Simulation summary

Crystal & System & Method & Remark & Final-state energy, EFS, with the bare neutral dangling bond and HF in the gas phase as the energy zero [eV] \\
\hline
O3≡Si• dangling bond near the SiO₂/Si(001) interface & 3.1 Å into the amorphous SiO2 from interface 1, total charge 0, reaction: Si• + HF → Si-F + H & HSE & one path at one site in one model; the products have a lower arrangement; not checked against measurements & -1.05 \\
a Si dangling bond (backed by two Ge and one O) near the interface of HfO2/SiO2 on Si0.75Ge0.25(001) strained to Si & 0.4 Å into the Si0.75Ge0.25 from interface 4, the lower (001) face of Si0.75Ge0.25 against SiO2, total charge 0, reaction: Si• + HF → Si-F + H & r²SCAN & one path at one site in one model; the released atom ends up bonded, not free; an end point may not be fully relaxed; not checked against measurements & -2.01 \\